First-principles data

* Mg5Ni9P7 [P-6]: DFT-r2SCAN energy of formation -0.64 eV/atom
* Rb12Li5AuAl6H36 [R-3], NSP calculation: r²SCANh energy of formation -0.32 eV/atom